Computed values

theta-Al₂O₃ (space group C2/m), nitrogen replacing oxygen, at the O site with 3 Al neighbors (average distance 1.79 Å), spin moment 0 μB in the +1 charge state and 1 μB in the 0 charge state / DD-r2SCAN + one-dimensional multiphonon theory with HSE06 coupling (remark: a lower electronic state was found; near or past the s-wave limit, so it only shows fast capture; such values missed their lab check badly, and real capture can be far faster) / direct multiphonon hole capture cross-section at 300 K, charge state 0: 5.5e-14 cm²